Computed values

Hf2ZrPd4Ge2Si2 [Immm, #71] was studied in TM, where its density of states within about 0.4 eV of the Fermi level equals 0.330 states/eV per atom.
ordered Cd0.75Hg0.25Te [Pmm2, #25] was studied in mBJ, where its mean electron effective mass equals 0.11 m_e.
MgSnCSe [Aem2, #39] was studied in MACE-MPA-0 (machine-learned potential), where its transverse speed of sound in a polycrystal equals 2.465 km/s and its elastic Debye temperature equals 299.1 K.
RbAgSiCl6 [P312, #149] (under an applied pressure of 4 GPa) was studied in r²SCAN, where its median energy of the optical transitions equals 10.16 eV.
Within non-SCC DFTB+LJ (tight binding), C18H12F4 [P-1] (-2% uniaxial strain along [010]) (remark: doubtful) is found to have a mean electron effective mass of 6.29 m_e.
Within HSE, tetragonal copper cadmium germanium selenide is found to have a volume of 23.4 Å³/atom.
As3N5 [C2/c, #15] (under an applied pressure of 20 GPa) was studied in r²SCAN, where its volume equals 11.3 Å³/atom.
Within GGA-PBEsol, NiPtGe4 [P21212, #18] is found to have an elastic Debye temperature of 317.0 K.